Computed values

formula; symmetry; system; theory; remark; result
Cr2GaC MAX phase; P63/mmc; -3% biaxial strain in the (0001) plane; optPBE-vdW; -; "density of states within about 0.2 eV of the Fermi level 0.789 states/eV per atom; energy relative to the unstrained cell 20.11 meV/atom; mean in-plane stress, positive in tension -10.23 GPa"
YSi2; Fm-3m; -; RPA@r2SCAN; -; formation energy 0.27 eV/atom
BaGaP2O8; C2/m; -; MACE-MPA-0 (machine-learned potential); without LO-TO splitting; highest zone-center phonon frequency 957 cm-1
MgCdZn2S4; R3m; -; LDA; -; hole mass (harmonic mean over directions) 0.496 m_e